First-principles data

crystal  system  functional  remark  La segregation energy with respect to the middle of the slab (negative values favour segregation) [eV per La]
a free-standing (101) film of 6 cation layers cut from tetragonal (P42/nmc) ZrO2  indexed on a 3.6 × 3.6 × 5.2 Å cell, 1×2 cell, bare, doped with 2 La for Zr and 1 O vacancy per 91 Å² cell, dopants in the second cation layer  one-shot HSE06 on r²SCAN+rVV10 orbitals and geometries  the same calculation in r2SCAN+rVV10 missed its lab check; the doped film is only metastable with the dopants in the middle  -0.720
freestanding Hf$_{0.5}$Zr$_{0.5}$O$_{2}$ membrane with (001) faces and 6 cation layers, derived from the monoclinic P21/c polymorph  Hf/Zr planar ordering, 2×1 surface supercell, bare, 2 La_Hf and 1 V_O per 53 Å² cell, dopants in the outermost cation layer at the face that was at the lower vacuum level before doping  PBEsol on r²SCAN+rVV10 geometries  the same calculation in r2SCAN+rVV10 missed its lab check; includes a lasting rearrangement of the host  -1.211